monoclinic HfO2 (space group No. 14), Te_O center, on the O site with 3 Hf neighbours at a mean 2.08 Å, net spin 0 μB at charge 0 and 1 μB at charge -1 / DD-r2SCAN (remark: the host also self-traps holes; such values missed their lab check) / vertical emission energy for radiative capture of a hole by the defect in charge state -1 4.85 eV